Simulation summary

Formula; Symmetry; System; Method; Remark; Result; experiment
hafnium dioxide; P4_2/nmc, no. 137; at a pressure of 2.5 GPa; DFT (PBE); -; "lattice parameter a 3.577 Å; lattice constant c 5.192 Å; density 10.53 g cm⁻³; average nearest-neighbor distance 2.063 Å; distance from oxygen to the closest atom in its first coordination shell 2.063 Å; longest center-to-vertex distance in the O coordination polyhedron 2.063 Å"; HfO2 (phase not stated) at ambient pressure: density 10.2 g/cm³
RhCu; Cm, no. 8; -; DFT (PBE); -; formation energy 0.06 eV per atom; -
Pd3Fe; Pm-3m, no. 221; cell parameters taken from Ni3Fe; r²SCAN+rVV10; -; total magnetic moment per atom 1.08 Bohr magnetons per atom; unstrained Pd3Fe (Cu3Au type, Pm-3m): saturation moment per atom 1 μB (approximate value)
Mn6RuPtC2; P4/mmm, no. 123; -; DFT (PBEsol); doubtful; average volume per atom 10.9 Å³ per atom; -
CoZnTe2; P-3m1, no. 164; +1.5% uniaxial deformation along [11-20]; AM05; -; "density of states within about 0.2 eV of the Fermi energy 0.686 states/eV per atom; Fermi velocity averaged over the Fermi surface 4.473 10⁵ m/s; energy difference ΔE with respect to the unstrained lattice 0.931 meV/atom; applied uniaxial stress (σ > 0 for tension) 1.112 GPa"; -
YSc3InN5; Cm, no. 8; -; PET-OMAD-S (machine-learned potential); -; minimum optical phonon frequency ω_min at the Γ point (imaginary modes negative) 113.8 cm^-1; -
NbZrCN; R3m, no. 160; at a pressure of 5 GPa; DFT (PBE); -; average volume per atom 11.6 Å³ per atom; -
CdHgZnS3; P3m1, no. 156; under biaxial strain of -3.6% in the (0001) plane; WC; -; computed min. direct gap 0.310 eV; -